First-principles data

Calculations on Ge3Si in P3m1 with PBEsol yield a lowest optical phonon frequency at Γ (imaginary shown as negative) of 42.10 cm⁻¹.

With PBE+D3(BJ), we obtain for Sb2Se3 in Pnma (+2% uniaxial strain along [010]) a directionally averaged hole effective mass (harmonic mean) of 0.394 m0, a strain energy of 2.021 meV/atom and an applied uniaxial stress (σ > 0 for tension) of 1.231 GPa.